Computed values

We ran r²SCAN on VHg2Ga in P4/mmm and found that its bulk modulus K is 110 GPa.
When a neutral Cu vacancy (next to 10 Zn) in MgCu3Zn9 in P-1 (26-atom cell, from the pure elements) is calculated with GGA-PBEsol, the formation energy E$_{f}$ is 0.6 eV.
We ran PBEsol+D3(BJ) on a (110) slab of AuInSn in No. 216 (11.7 Å thick film) (remark: doubtful: it includes the strain energy of another functional's geometry) and found that its specific surface energy is 1.0 J/m2.
When the neutral point defect Br$_\text{Au}$ in Cs$_{4}$AuBr$_{3}$ in No. 65 (32-site supercell) is calculated with HSE, the theoretical widest band gap in the vicinity of the Fermi level is 4.064 eV and the theoretical E$_{LUMO}$ − E$_{HOMO}$ is 4.064 eV.
We ran r²SCAN on a (010) slab of Bi$_{3}$InSe$_{6}$ in No. 11 (4.1 Å thick film) and found that its electron affinity χ is 4.3 eV.
When the neutral point defect V$_\text{Br}$ in RbGeSbBr$_{6}$ in No. 149 (vs. pure elements, 27 atoms/cell) is calculated with DFT-LDA (remark: doubtful: it includes the strain energy of another functional's geometry), the formation energy E$_{f}$ is 2.7 eV.
We ran HSE on LiLa$_{2}$AuO$_{2}$Se$_{2}$ in No. 115 and found that its average volume per atom is 19 Å3/atom.
We ran HISS on the point defect Zn$_\text{In}$ (9-fold site) in Ni$_{2}$AgIn in No. 187 (1 of 9 replaced) and found that its mean density of states in a window of roughly ±0.4 eV centred on E$_{F}$ is 0.396 states/eV per atom.